Simulation summary

DFT (r2SCAN) gives orthorhombic BaAg<sub>2</sub>TiO<sub>4</sub> (I222) an rms displacement of Ag along the a axis at 298 K of 0.107 angstrom, an rms displacement u<sub>rms</sub> of Ag along [010] at T = 298 K of 0.108 angstrom, a u<sub>rms</sub>,∥c(Ag, 298 K) of 0.167 angstrom, an rms displacement of Ba along the a axis at 298 K of 0.129 angstrom, an rms displacement u<sub>rms</sub> of Ba along [010] at T = 298 K of 0.110 angstrom and a u<sub>rms</sub>,∥c(Ba, 298 K) of 0.091 angstrom. DD-RSH-CAM gives a Mn<sub>Zn</sub> center in stannite-type CuZn<sub>2</sub>InS<sub>4</sub> a donor level (0/+) above E<sub>v</sub> of 0.72 eV and a donor level (0/+) below E<sub>c</sub> of 1.98 eV. r2SCAN with spin–orbit coupling predicts that tetragonal YFeBC (P4/nmm) has an orbital magnetic moment of iron with spins along c of 0.048 μ_B, an orbital moment of Y for a-axis magnetisation of -0.006 μ_B and an orbital moment of Fe for a-axis magnetisation of 0.080 μ_B. DFT (r2SCAN) predicts that Sr8Pd2Ga (Cm) has an absolute value of eQV_zz/h at the gallium nucleus of 23.5 MHz and a max. NQR freq. (Ga) of 11.9 MHz. r2SCAN with HSE06 band edges predicts that a Mg<sub>Ga</sub> center in beta-NaGaO<sub>2</sub> (at the chemical potential limit most favorable to the defect) (remark: further charges may be stable) has a formation energy in the 0 charge state with the Fermi level at the valence band maximum of 1.42 eV. DFT (r2SCAN) gives V4AuSnC2 (P-6m2) an electric field gradient V<sub>zz</sub> at Au of -23.4 ×10²¹ V/m², a gold electric field gradient (EFG) asymmetry parameter of 0.04, an absolute value of eQV_zz/h at the gold nucleus of 309 MHz and a max. NQR freq. (Au) of 155 MHz. hybrid DFT (HSE06) gives a Cr<sub>W</sub> center in tungsten-oxygen glass (25 at.% W and 75 at.% O) (mean across sites) (remark: this method missed its lab check; a learned potential made the glass) a vertical transition level (-2 → -1) relative to the valence band maximum of 1.37 eV and a vertical (Franck–Condon) -2 → -1 transition level below the CBM of 2.39 eV. DFT (r2SCAN) predicts that the 193Ir Mössbauer spectrum of WCrNiIr (Pmmm) has an Ir Mössbauer ΔE<sub>Q</sub> of -1.79 mm/s, an electric field gradient V<sub>zz</sub> at Ir of -11.6 ×10²¹ V/m² and an iridium electric field gradient (EFG) asymmetry parameter of 0.03. r2SCAN with spin–orbit coupling predicts that orthorhombic Ba<sub>2</sub>SrBi<sub>2</sub> (Cmc2<sub>1</sub>) (remark: The undoped crystal's own electrons and holes change the coefficient by 10 μV/K or more up to 10¹⁹ per cm³ at 900 K, and the second set's often at heavier doping and lower temperature too. Those values hang on the gap, and on giving electrons and holes the same relaxation time. r2SCAN usually makes a gap too narrow. HSE06 gives these bands a gap of 0.88 eV) has a Seebeck tensor component S<sub>cc</sub> at 600 K without doping of -68 uV/K. G0W0@r2SCAN gives wittichenite (BiCu<sub>3</sub>S<sub>3</sub>) (geometry optimized with r2SCAN) a calculated band-gap energy of 1.6 eV. When it is measured, the band gap is 1.2 eV (indirect, approximate, optical absorption). r2SCAN+rVV10 gives the Mössbauer signal from 121Sb nuclei in monoclinic CdSnSbAs (Cc) an isomer shift (IS) at the Sb site relative to InSb of -0.06 mm/s. r2SCAN with spin–orbit coupling predicts that tetragonal CaSnS<sub>2</sub>F (P4/nmm) (remark: The undoped crystal's own electrons and holes change the coefficient by 10 μV/K or more up to 10²¹ per cm³ at 300 K, up to 10²¹ at 600 K and up to 10²¹ at 900 K, and the second set's often at heavier doping and lower temperature too. Those values, of which some even have their sign reversed, hang on the overlap, and on giving electrons and holes the same relaxation time. r2SCAN can close a real gap) has a Seebeck tensor component S<sub>cc</sub> at 600 K without doping of -3 uV/K and a Seebeck tensor component S<sub>cc</sub> at 900 K without doping of -3 uV/K. DFT (r2SCAN) gives Y6IrZn5 (Cmmm) an electric field gradient V<sub>zz</sub> at Ir of 4.04 ×10²¹ V/m², an iridium electric field gradient (EFG) asymmetry parameter of 0.53, an absolute value of eQV_zz/h at the iridium nucleus of 79.6 MHz and a max. NQR freq. (Ir) of 41.7 MHz. DD-RSH-CAM gives P vacancy in Cu4SnP10 (R3m) (site 9b at 0.17 0.83 0.33) (remark: further charges may be stable) a transition level (-/+) above E<sub>v</sub> of 0.88 eV and a transition level (-/+) below E<sub>c</sub> of 0.10 eV. r2SCAN with HSE06 band edges gives a La<sub>Ba</sub> center in trigonal BaSrZn<sub>2</sub>O<sub>2</sub>Se<sub>2</sub> (P3m1) (at the chemical potential limit most favorable to the defect) (remark: further charges may be stable) a formation energy (E<sub>F</sub> = E<sub>g</sub>/2) of -0.55 eV. DFT (r2SCAN) gives trigonal La<sub>6</sub>Ag<sub>2</sub>Au (P-3m1) an electric field gradient V<sub>zz</sub> at Au of 12.8 ×10²¹ V/m², a gold electric field gradient (EFG) asymmetry parameter of 0.00, an absolute value of eQV_zz/h at the gold nucleus of 169 MHz and a max. NQR freq. (Au) of 84.6 MHz.